DFT results

Formula, Case, Theory, Remark, Nuclear quadrupole coupling constant C_Q of ¹⁷O [MHz], Quadrupolar asymmetry
amorphous InGaZnO₄ with a low mass density of 5.24 g cm⁻³, "O atom (bonded to 2 Ga and 1 Zn; 3.58 Å from the defect) at an O vacancy holding two H (charge +2; as one H on metal and a hydroxyl; the missing O was bonded to 2 Ga and 1 Zn; nearest metals Ga at 1.7 Å, Ga at 1.9 Å, In at 4.0 Å, Ga at 4.0 Å and Zn at 4.2 Å)", r²SCAN, such values missed their lab check; a learned potential made the glass, 4.93, 0.52